Calculated properties

Crystal	Case	Method	Remark	Energy to transfer that N atom into the electrode [eV]
a shorted capacitor of wurtzite Al0.67Sc0.33N (0001) between Ta-ended TaN(111) electrodes	8 cation planes thick, ordered alloy with zigzag chains of the rarer cation, rock-salt TaN strained to fit the film, abrupt single-domain model, polarized from bottom to top, with one N moved from the film's outermost layer into the electrode at the top interface, one per 55 Å², neutral cell	LDA on r2SCAN+rVV10 geometries	not checked against measurements; the electrode is strained by up to 5.4%; an electrode reconstructed; the defect may be spread over several sites	1.54